formula & space group & case & method & work function [eV] \\
\hline
As1 Cu12 S16 Sb3 & Amm2, orthorhombic & (011) face, 7 S termination above S & DFT (r2SCAN) & 6.0 \\
Sc3ZrAl8 & R3m & (10-11) surface, ending in half a plane of Al over Sc, 3 Al, Sc, Al and Zr & DFT (r2SCAN) & 3.9 \\
Ag2 O11 Te4 & P$\bar{1}$, triclinic & (100) face, O (out of AgTeO$_{4}$) termination above half a plane of Ag$_{2}$Te$_{2}$, O, O, AgTeO$_{3}$ (out of AgTeO$_{4}$) and 3 O & DFT (r2SCAN) & 6.0 \\
Sc2Mo3Si4 & Pnma & (010) surface, ending in Si over Sc & DFT (r2SCAN) & 4.4 \\
PtPb & P63/mmc & (10-11) surface, ending in Pt over Pb & DFT (r2SCAN) & 4.6 \\
Gd1 Mg3 & Fm$\bar{3}$m, cubic & (110) face, Gd1 Mg3 termination above Gd1 Mg3 & DFT (r2SCAN) & 3.7 \\
La2 Mg1 Ni2 & P4/mbm, tetragonal & (110) face, half a plane of Mg termination above La & DFT (r2SCAN) & 3.0 \\
half-Heusler yttrium platinum antimonide & - & (100) face, half a plane of Pt termination above YSb & DFT (r2SCAN) & 3.7 \\